Simulation summary

## layered hexagonal Al0.75Sc0.25N co-doped with 8.33 cat% Mg and 8.33 cat% Hf, held flat, fully relaxed, single Al28Sc12Hf4Mg4N48 SQS
r2SCAN+rVV10 results
effective number of nearest neighbors of Mg: 4.7
average bond length of Mg: 2.119 Å
effective number of nearest neighbors of N: 4.5
average bond length of N: 2.024 Å